{"formula": "third intermediate in the aqueous cleavage of the Si-N bond of Si(OH)3-NHCH3 (a cluster model of SiCN) by OH⁻", "case": "3 further explicit waters, etchant at 1 mol/L, associative path; at this point: adduct", "xc": "B3LYP-D4/C-PCM", "d(Si–N) for the bond to the leaving group [Å]": 2.079}